Li3CaCoN3 (R-3) / DFT-r2SCAN / Co 3d orbital occupancy per atom: 7.1 / EF-referenced center of mass of the occupied Co 3d partial DOS: -4.33 eV / N 2p orbital occupancy per atom: 4.6 / EF-referenced center of mass of the occupied N 2p partial DOS: -2.87 eV
CeNiGa (No. 189) / DFT-r2SCAN / Ga 4s orbital occupancy per atom: 1.1 / EF-referenced center of mass of the occupied Ga 4s partial DOS: -6.47 eV / Ga 4p orbital occupancy per atom: 2.1 / EF-referenced center of mass of the occupied Ga 4p partial DOS: -2.49 eV
C13H8Br3NO (P-1) / r2SCAN+rVV10 / N 2p orbital occupancy per atom: 3.5 / mean energy of the filled nitrogen 2p states measured from the valence band edge: -4.32 eV / Br 4p orbital occupancy per atom: 5.0 / mean energy of the filled bromine 4p states measured from the valence band edge: -2.63 eV
Zn3V2TeO10 (No. 14) / DFT-r2SCAN / Zn 3d orbital occupancy per atom: 9.9 / mean energy of the filled zinc 3d states measured from the valence band edge: -4.14 eV / V 3d orbital occupancy per atom: 2.9 / mean energy of the filled vanadium 3d states measured from the valence band edge: -3.17 eV / Te 5s orbital occupancy per atom: 1.4 / mean energy of the filled tellurium 5s states measured from the valence band edge: -7.83 eV